Computed values

According to r²SCAN, Sc₄IrCu₂Al (R3̄m) has a ΔH_f of -0.57 eV/atom.

At the r²SCAN level, Ni5Al3 (Cmmm) shows a ΔH_f of -0.56 eV/atom.

According to r²SCAN, ScPdSn4 (I4/mcm) has a ΔH_f of -0.34 eV/atom.

At the r²SCAN level, Ti3ZnC (Pm-3m) shows a ΔH_f of -0.56 eV/atom.

According to r²SCAN, ordered Ba₀.₂₅Sr₀.₇₅SnO₃ (Pm) has a ΔH_f of -2.47 eV/atom.

At the r²SCAN level, Cs₂Ge₄O₉ (P6₃/m) shows a ΔH_f of -1.89 eV/atom.

At the r²SCAN level, Sc₃Sn₂ (P4/mbm) shows a ΔH_f of -0.63 eV/atom.

At the r²SCAN level, YSeF (Cmcm) shows a ΔH_f of -3.20 eV/atom.

According to r²SCAN, Pu(PO₄)F (Pnma) has a ΔH_f of -3.09 eV/atom.

At the r²SCAN level, Ti2VPt (Ama2) shows a ΔH_f of -0.64 eV/atom.

At the r²SCAN level, Nb₃V₃Sb₂ (R32) shows a ΔH_f of -0.28 eV/atom.

At the r²SCAN level, Au₂Be (I4/mmm) shows a ΔH_f of -0.12 eV/atom.

According to r²SCAN, Cu₁₃Ge₂ (P1̄) has a ΔH_f of 0.02 eV/atom.

At the r²SCAN level, Rh4Ga21 (Cmce) shows a ΔH_f of -0.31 eV/atom.

At the r²SCAN level, Th₂Au₃Zn (Imm2) shows a ΔH_f of -0.71 eV/atom.

At the r²SCAN level, NpSi₂ (I4₁/amd) shows a ΔH_f of -0.55 eV/atom.

At the r²SCAN level, Ca2Pd3Sn2 (C2/m) shows a ΔH_f of -0.72 eV/atom.

According to r²SCAN, VPd5Ag2 (I4/mmm) has a ΔH_f of -0.18 eV/atom.

According to r²SCAN, CaIr₆In₆ (Immm) has a ΔH_f of -0.26 eV/atom.

When NH4NO3 (P-421m) is measured, the formation enthalpy is -363 kJ/mol, or -0.418 eV/atom (II, 291 K). According to r2SCAN+rVV10, NH₄NO₃ phase II has a ΔH_f of -0.57 eV/atom.

At the r²SCAN level, Sc2Co3Ru (P63/mmc) shows a ΔH_f of -0.32 eV/atom.

At the r²SCAN level, Sc2Fe2B2C (C2/m) shows a ΔH_f of -0.43 eV/atom.

According to r²SCAN, V6WMo (P4/mmm) has a ΔH_f of -0.06 eV/atom.

According to r²SCAN, CaSiN2 (Pbca) has a ΔH_f of -1.43 eV/atom.